Calculated properties

r²SCAN+rVV10 with HSE06 band edges predicts that the WSi2(101)/CrN(100) interface (remark: this method failed a lab check: a barrier's change between two metals on one substrate) has an electron barrier height of 0.701 eV and a hole barrier height of 0.917 eV.

r²SCAN+rVV10 with HSE06 band edges predicts that the Al(110)/SiGe(110) interface, lattice match 2 (remark: this method failed a lab check: a barrier's change between two metals on one substrate) has an electron barrier height of 0.756 eV and a hole barrier height of 0.252 eV.

r²SCAN+rVV10 with HSE06 band edges predicts that Fm-3m YH2(111) on I4122 CdAs2(100) (remark: this method failed a lab check: a barrier's change between two metals on one substrate) has an electron barrier height of 0.00941 eV and a hole barrier height of 0.900 eV.

r²SCAN with HSE06 band edges predicts that the Ge(100)–Yb interface has an electron barrier height of 0.261 eV and a hole barrier height of 0.392 eV.

r²SCAN+rVV10 with HSE06 band edges predicts that Fm-3m Cu(100) on Pca21 HfO2(100) (remark: this method failed a lab check: a barrier's change between two metals on one substrate) has an electron barrier height of 1.63 eV and a hole barrier height of 4.41 eV.

r²SCAN+rVV10 with HSE06 band edges gives Pnma Ni2Si(100) on R-3m BaSiF6(10-10) (remark: this method failed a lab check: a barrier's change between two metals on one substrate) an electron barrier height of 3.78 eV and a hole barrier height of 6.53 eV.

r²SCAN+rVV10 with HSE06 band edges gives the FeCo(110)/Si2CN4(100) interface (remark: this method failed a lab check: a barrier's change between two metals on one substrate) an electron barrier height of 3.12 eV and a hole barrier height of 2.65 eV.

r²SCAN with HSE06 band edges predicts that the Si(110)–IrO2 interface (remark: this method failed a lab check: a barrier's change between two nitrides or other such compounds on Si or Ge) has an electron barrier height of 0.360 eV and a hole barrier height of 0.759 eV.

r²SCAN with HSE06 band edges gives the Ge(110)–Ir interface (remark: this method failed a lab check: a barrier's change between two nitrides or other such compounds on Si or Ge) an electron barrier height of 0.446 eV and a hole barrier height of 0.207 eV. Measurements on Ir on Ge find a Schottky barrier for electrons of 0.42 eV (300 K, n-type, highest reported value).

r²SCAN+rVV10 with HSE06 band edges predicts that the Ir(001)–orthorhombic perovskite-structured YAlO3(100) interface has an electron barrier height of 3.82 eV.

r²SCAN+rVV10 with HSE06 band edges predicts that the TaNi3(100)/AlSb(111)B interface, lattice match 3 (remark: this method failed a lab check: a barrier's change between two metals on one substrate) has an electron barrier height of 1.08 eV and a hole barrier height of 0.477 eV.

r²SCAN+rVV10 with HSE06 band edges gives the Cu(111)/HfSiO4(100) interface (remark: this method failed a lab check: a barrier's change between two metals on one substrate) an electron barrier height of 2.69 eV and a hole barrier height of 4.60 eV.

r²SCAN+rVV10 with HSE06 band edges gives the YB12(110)/SrO(100) interface, lattice match 2 (remark: this method failed a lab check: a barrier's change between two metals on one substrate) an electron barrier height of 0.963 eV and a hole barrier height of 3.81 eV.

r²SCAN with HSE06 band edges predicts that the Ga2AsSb(110)–RhGe interface (remark: this method failed a lab check: a barrier's change between two contacts on one III–V crystal; this method failed a lab check: a barrier's change between two nitrides or other such compounds on Si or Ge) has an electron barrier height of 0.115 eV and a hole barrier height of 0.297 eV.

r²SCAN+rVV10 with HSE06 band edges gives Fm-3m YP(100) on Fm-3m CaS(100) (remark: this method failed a lab check: a barrier's change between two metals on one substrate) an electron barrier height of 1.34 eV and a hole barrier height of 2.06 eV.

r²SCAN with HSE06 band edges gives the GaP(110)–YSi interface (remark: this method failed a lab check: a barrier's change between two contacts on one III–V crystal; this method failed a lab check: a barrier's change between two nitrides or other such compounds on Si or Ge) an electron barrier height of 1.20 eV and a hole barrier height of 1.03 eV.